Simulation summary

r2SCAN meta-GGA predicts that Ca2GaO4Rb [#63] has an electron effective mass m* of 0.44 m_0. r2SCAN meta-GGA predicts that CuOSeY [#129] has an electron effective mass m* of 0.30 m_0. r2SCAN+rVV10 predicts that Cs2NaYI6 [Fm-3m] has an electron effective mass m* of 1.40 m_0. r2SCAN+rVV10 gives RbMgPuBr6 [P-31c] an electron effective mass m* of 40.00 m_0. r2SCAN meta-GGA gives CsSO3Cl [P21/c] an electron effective mass m* of 3.10 m_0. r2SCAN meta-GGA gives Cu2F5K [#15] an electron effective mass m* of 7.50 m_0. r2SCAN meta-GGA predicts that Na2Mg5(PO4)4 [P-1] has an electron effective mass m* of 0.48 m_0. r2SCAN meta-GGA gives AcCrO6Po [#163] an electron effective mass m* of 2.20 m_0. r2SCAN meta-GGA gives CsO6OsU [#74] an electron effective mass m* of 2.80 m_0. HSE06 hybrid DFT predicts that Ca3Ru2O7 [Cmc21] has an electron effective mass m* of 2.00 m_0. r2SCAN meta-GGA gives AgLiP2 [#9] an electron effective mass m* of 0.44 m_0. r2SCAN+rVV10 gives Ag2BaGeS2Se2 [#5] an electron effective mass m* of 0.21 m_0. r2SCAN meta-GGA predicts that LiN2O6Rb [#15] has an electron effective mass m* of 3.80 m_0. r2SCAN+rVV10 gives Ba2NiZrS5 [Cmc21] an electron effective mass m* of 0.64 m_0. r2SCAN meta-GGA gives F8Li2Np [#139] an electron effective mass m* of 22.00 m_0. r2SCAN+rVV10 predicts that Cl3SrTl [#63] has an electron effective mass m* of 0.57 m_0. r2SCAN+rVV10 predicts that AgBaLuSSe2 [#63] has an electron effective mass m* of 0.57 m_0. r2SCAN meta-GGA predicts that townendite (Na8O18Si6Zr) has an electron effective mass m* of 0.54 m_0. r2SCAN+rVV10 gives Se2SrTe [#6] an electron effective mass m* of 0.29 m_0. r2SCAN meta-GGA gives GdAcV2O8 [I-4m2] an electron effective mass m* of 1.20 m_0. r2SCAN meta-GGA predicts that I2Mg5O12 [#1] has an electron effective mass m* of 0.59 m_0. r2SCAN+rVV10 predicts that BiBr8RbZn2 [#148] has an electron effective mass m* of 0.88 m_0. r2SCAN meta-GGA predicts that Ag3F12KRb4 [#139] has an electron effective mass m* of 1.30 m_0. r2SCAN+rVV10 gives Se2SnSr [#8] an electron effective mass m* of 0.20 m_0.